r²SCAN+rVV10 gives Ge4S3SeTe4 (No. 156) a formation energy of -0.03 eV per atom.
vdW-DF2 gives Sr2RhAl (No. 160) a formation energy of -0.60 eV per atom.
LDA gives GaAlNSb (No. 9) a formation energy of -0.40 eV per atom.
vdW-DF-cx predicts that Ir4Cu3 (R3) (remark: doubtful: it includes the strain energy of another functional's geometry) has a formation energy of 0.12 eV per atom.